Simulation summary

formula; space group; case; theory; result
Si2OCl6; C2/c; -; r2SCAN+rVV10; magnetic moment per atom 0.00 μ_B/atom
Sn5Ni3Co2Zr4Sc; C2; (11-2) surface; DFT-r2SCAN; specific surface energy 1.71 J/m2
CuSi2N3; Cmc21; -; a fit to the RPA's screening (on r2SCAN's bands); inverse screening radius 1.47 Å⁻¹
CdZn3O4; Pmn21; O vacancy; the study of a defect in HSE06 (with r2SCAN+rVV10's lattice and size correction); "HSE06 donor charge transition level below the conduction band minimum 0.72 eV; depth of the deepest anion vacancy level from the nearest band edge (HSE06) 0.72 eV"
Ca4Al6O14; Fmm2; (010) surface; DFT-r2SCAN; specific surface energy 1.28 J/m2
MoMgB4; Immm; (112) surface, sites: 1; RPA, on RPBE's structures; RPA adsorption energy of N -0.80 eV
SnSc4S3; Pnnm; -; DFT-r2SCAN; "mass per unit volume 4.14 g/cm3; decomposition energy (negative if stable) 136 meV per atom; cohesive energy per atom 5.18 eV atom⁻¹; electronic DOS g(EF) 0.47 per eV per atom"
Ga3SbBr6; P21; -; r2SCAN+rVV10; magnetic moment per atom 0.00 μ_B/atom
NiLaSi2; Cmcm; -; DFT-r2SCAN; magnetic moment per atom 0.00 μ_B/atom
Zr4Hf10Cs4C7O14; R3; -; DFT-r2SCAN; "rigidity modulus 42 GPa; E 111 GPa"
Pt2Ni3; P-1; -; DFT-r2SCAN; "rigidity modulus 86 GPa; E 229 GPa"
Cd14GeTe16; I-42m; -; r2SCAN+rVV10; "rigidity modulus 13 GPa; E 36 GPa"
SbSe2; C2/m; -; the study of doping limits (r2SCAN+rVV10, against HSE06's band edges); "n-type doping limit below the conduction band minimum 0.51 eV; E_pin(p-type) − E_VBM -0.38 eV"
Sr4Ag3As3I2; R3m; -; DFT-PBEsol; mean atomic volume 28.9 Å³ per atom
TiK2Sb2S6; P-3; -; r2SCAN+rVV10; magnetic moment per atom 0.00 μ_B/atom
CoNi3; R-3m; (02-21) surface; DFT-r2SCAN; WF 4.79 eV
SnCe7O16; Fm-3m; -; DFT-r2SCAN; "rigidity modulus 53 GPa; E 145 GPa"
PtSbTe; P213; -; r2SCAN+rVV10; mean atomic volume 23.7 Å³ per atom
Sn9CsSe12S6; P-3m1; -; r2SCAN+rVV10; "percentage of total facet area from the dominant form in the equilibrium morphology 60 %; flatness of the equilibrium crystal shape 3.72; elongation of the Wulff shape 1; E_f of a 5 nm nanoparticle -0.447 eV atom⁻¹"
Tl31CuP16O56; P3; -; DFT-HSE06; theoretical band-gap energy 3.06 eV
ZnRbSb; P63/mmc; -; r2SCAN+rVV10; "mass per unit volume 4.58 g/cm3; decomposition energy (negative if stable) -94 meV per atom; cohesive energy per atom 2.25 eV atom⁻¹"
Ge2TeI2; R-3m; -; an optimally tuned hybrid (PBE-based); "tuned fraction of short-range exact exchange 20.4 %; mean-square spread of the Wannier orbital chosen for optimal tuning 5.88 Å²"
Ta4Ti4Sc17C21; P-1; (101) surface; DFT-r2SCAN; E_vac − E_VBM 3.20 eV
Sn2RuSc3La2; P4/mmm; -; DFT-r2SCAN; mean atomic volume 26.4 Å³ per atom